Calculated properties

LiB6C (space group Amm2), neutral B vacancy (site 3 of 5), supercell of 64 atoms by MS-B86bl (remark: doubtful) => total spin moment per cell 0.333 Bohr magnetons, highest spin moment of any atom 0.031 Bohr magnetons